Simulation summary

crystal  symmetry  functional  result
Nb6Mo5Co  No. 71  r²SCAN  volume 16.3 Å³/atom
TlNiInF6  No. 149  DD-RSH-CAM  net magnetic moment 0.22 μB/atom
CsRbNiBr5  No. 44  HSE  calculated band gap 1.09 eV
K5AgO2Po  No. 123  AM05  calculated smallest direct gap 1.523 eV